Simulation summary

At the MACE-MPA-0 (machine-learned potential) level, TaTi3C2Si2 [Pmm2] shows a shear modulus (Hill average) of 28.06 GPa, a Young's modulus (Hill average) of 78.99 GPa, a Poisson's ratio (Hill average) of 0.408, a longitudinal speed of sound in a polycrystal of 5.406 km/s, a transverse speed of sound in a polycrystal of 2.135 km/s and an elastic Debye temperature of 301.4 K.